First-principles data

| Formula | Symmetry | Case | Functional | Remark | Result |
|---|---|---|---|---|---|
| BiLaNi | F-43m | +1.2% shear strain between [001] and [110] | HSE | - | lowest zone-center optical phonon frequency (negative if imaginary) 111.7 cm-1 |
| CdPb2SeTe2 | I-4m2 | - | r²SCAN | doubtful | electron effective mass m* 0.49 mₑ |
| GaTiZn | P-6m2 | - | DFT-LDA | without LO-TO splitting | ω_max(Γ) 287 cm-1 |
| YAgS2 | P3m1 | - | SCAN+rVV10 | - | formation enthalpy -1.59 eV per atom |